Simulation summary

Within spin-polarised G0W0@r2SCAN, NiO (space group Fm-3m) (start: r²SCAN) is found to have an energy separation from the CBM up to the lowest empty d state in one-shot GW on r2SCAN of 0.24 eV.

ilmenite-type MgMnO$_3$ (start: r²SCAN) was studied in spin-polarised G0W0@r2SCAN, where its energy separation from the CBM up to the lowest empty d state in one-shot GW on r2SCAN equals 0.00 eV.

gamma-FeO(OH) (space group Cmc21) (start: r²SCAN) was studied in spin-polarised G0W0@r2SCAN, where its energy separation from the CBM up to the lowest empty d state in one-shot GW on r2SCAN equals 0.00 eV.